Calculations on H at the coincidence interface of Mo(110) with two sheets of graphene (most stable site, one solute atom per 1.12 nm², matched at 16:22 surface cells, rotated by 6.2°, graphene strained by -0.1% and -2.6%) with r2SCAN+rVV10 (remark: an idealized interface, with no sites tried inside the graphene) yield a nearest Mo neighbour distance from the H solute of 1.88 Å, a nearest C neighbour distance from the H solute of 2.31 Å, a Bader charge on the H solute atom of -0.47 e and an atomic volume of the H solute (Voronoi) of 10.3 Å³.